First-principles data

Formula  Symmetry  System  Method  Remark  Result
Ir4MnNb5  P4/mmm  -  r2SCAN  -  density of states within about 0.2 eV of the Fermi energy 0.701 states/eV per atom
Pt3OsY2Si4  P-4m2  -  HSE06  -  density of states within about 0.2 eV of the Fermi energy 0.241 states/eV per atom; Hill shear modulus 83.32 GPa; Hill-averaged Young's modulus 216.9 GPa; c11 297.6 GPa; c12 117.7 GPa; c13 134.6 GPa
Ni7Ge  P-6m2  (0001) in-plane biaxial strain of +2.4%  rVV10  -  density of states within about 0.2 eV of the Fermi energy 1.649 states/eV per atom; spin polarization ratio near the Fermi energy -67.20 %; maximum local spin moment 0.661 Bohr magnetons; E_strain 12.50 meV atom⁻¹; mean in-plane stress σ∥ (positive = tensile) 6.834 GPa
AuCaSb  P6_3mc  -  HSE06  -  density of states within about 0.2 eV of the Fermi energy 0.019 states/eV per atom
Y3Se2  R-3m  in the In3Se2 lattice  MS1  -  density of states within about 0.2 eV of the Fermi energy 0.799 states/eV per atom
Ni2Fe7  P-3m1  (0001) in-plane biaxial strain of +1.2%  BEEF-vdW  -  density of states within about 0.2 eV of the Fermi energy 1.066 states/eV per atom; spin polarization ratio near the Fermi energy -72.34 %; maximum local spin moment 2.661 Bohr magnetons
B3N  Cmmm  -  LDA  -  density of states within about 0.2 eV of the Fermi energy 0.136 states/eV per atom
CuPtF4  Immm  under uniaxial strain of +3% in the [100] direction, other dimensions fixed  HSE06  -  density of states within about 0.2 eV of the Fermi energy 0.145 states/eV per atom; spin polarization ratio near the Fermi energy -60.86 %
SbBS  R-3m  -  mBEEF  -  density of states within about 0.2 eV of the Fermi energy 0.130 states/eV per atom
Zr3S3Se2Te  Cm  (001) in-plane biaxial strain of -3%  rev-vdW-DF2  -  density of states within about 0.2 eV of the Fermi energy 0.188 states/eV per atom; E_strain 16.73 meV atom⁻¹; mean in-plane stress σ∥ (positive = tensile) -3.607 GPa
MnOs6Ga  P-6m2  on the lattice of MnNi6Ga  r²SCAN+SOC  -  density of states within about 0.2 eV of the Fermi energy 0.734 states/eV per atom
InBi  P4/nmm  -3.6% biaxial strain in the (100) plane, other dimensions held  MS0  doubtful  density of states within about 0.2 eV of the Fermi energy 0.223 states/eV per atom; Fermi velocity averaged over the Fermi surface 7.243 10⁵ m/s; E_strain 23.11 meV atom⁻¹